Simulation summary

DFT (r2SCAN) run on Mg2IrGe2 (P4/mbm) finished: real part of the dielectric constant at a wavelength of 633 nm = 11, imaginary part of the dielectric constant at a wavelength of 633 nm = 14
DFT (r2SCAN) run on Mo3ReBe8 (P3m1) finished: real part of the dielectric constant at a wavelength of 633 nm = 4.6, imaginary part of the dielectric constant at a wavelength of 633 nm = 32